Simulation summary

Crystal, Symmetry, Case, Method, Calculated band gap [eV]
silver lanthanum tungstate (LaAgW2O8), I-4, uniaxial [110] strain of +1%, HSE06 hybrid DFT, 4.8
C8H6N2O2Se4, P-1, -, r²SCANh, 1.3
Pt2PbGa2, P63/mmc, -, HSE06 hybrid DFT, 0.0
Ti5Al2C3 MAX phase, -, "(11-20)-plane biaxial strain: +2%, cell clamped out of plane", DFT (PBEsol), 0.0